RPBE run on S diffusion along the coincidence interface of Cu(111) with β-Si3N4(0001), 9:1 lattice match, 0° rotation, strains of -0.3% and -0.3% in Si3N4 (remark: the same calculation in r2SCAN missed its lab check; an idealized interface) finished: energy of the substitutional S above the most stable state of S there = 0.00 eV, energy of the pair of substitutional S and a vacancy on Cu sites above the most stable state of S there = 0.10 eV, energy of the S interstitial or interstitialcy above the most stable state of S there = 0.20 eV